According to r2SCAN ΔSCF, gallium-site antimony in zinc-blende gallium arsenide (charge 0, atom: As with 3 Ga at 2.47 Å and 1 Sb at 2.69 Å, 2.7 Å from the defect) (remark: such values missed their lab check; one k-point can split like atoms by about 0.3 eV) has a ΔBE(As 3d) vs. defect-free bulk of 0.14 eV, an initial-state As 3d binding-energy shift with respect to the pristine crystal of 0.34 eV and a ΔE$_{B}$(As 3d) due to final-state effects (vs. the pristine host) of -0.20 eV.